Calculated properties

magnesium-doped InAlP2 (P-4m2) with [Mg_Al] = 1.4×10²¹ cm⁻³ (12.5% of that sublattice), non-SOC calculation, ordered alloy host at its undoped r2SCAN lattice constants, periodic neutral impurity array by TASK on r2SCAN geometries (remark: the same calculation in HSE06 missed its lab check) -> m*h,opt of the undoped host at matched carrier density with jellium compensation 0.684 m0, ħω_p (unscreened, undoped host with jellium background, equal hole density) 1.66 eV
AlP (space group F-43m) doped with 7.6×10²⁰ cm⁻³ Sn occupying 3.12% of the Al sublattice, neutral dopants arranged periodically, fixed undoped r2SCAN cell, without spin-orbit interaction by LAK on r2SCAN geometries (remark: the same calculation in HSE06 missed its lab check) -> Drude effective mass of the dopant-free host with as many conduction electrons, modelled with rigid bands 0.450 m0, unscreened ħω_p (undoped host, rigid bands, same electron concentration) 1.53 eV
α-Ga2O3 (R-3c) doped with Si on 3.12% of the Ga sites (1.3×10²¹ cm⁻³), neutral dopants arranged periodically, fixed undoped r2SCAN cell, without spin-orbit interaction by r2SCAN (remark: the same calculation in HSE06 missed its lab check) -> Drude effective mass of the dopant-free host with as many conduction electrons, modelled with rigid bands 0.438 m0, unscreened ħω_p (undoped host, rigid bands, same electron concentration) 2.02 eV
S-site-doped 2H-WS2 (P63/mmc) with an atomic ratio Sb/(S + Sb) of 2.08% (7.7×10²⁰ cm⁻³), bulk layered structure, periodically repeated neutral impurities, r2SCAN+rVV10 lattice of the pure host, spin-orbit coupling not included by LAK on r2SCAN+rVV10 geometries (remark: the same calculation in HSE06 missed its lab check) -> optical mass m_opt of the pristine host in the rigid-band approximation (RBA) at equivalent hole doping 0.776 m0, unscreened intraband plasma energy ħω_p of the dopant-free host with the Fermi level rigidly shifted to the same hole density 1.17 eV
cubic SrTiO3 (Pm-3m) doped with F on 4.17% of the O sites (2.1×10²¹ cm⁻³), neutral dopants arranged periodically, fixed undoped r2SCAN cell, without spin-orbit interaction by LAK on r2SCAN geometries (remark: the same calculation in HSE06 missed its lab check; forms that distort the whole host were lower) -> Drude effective mass of the dopant-free host with as many conduction electrons, modelled with rigid bands 0.818 m0, unscreened ħω_p (undoped host, rigid bands, same electron concentration) 1.88 eV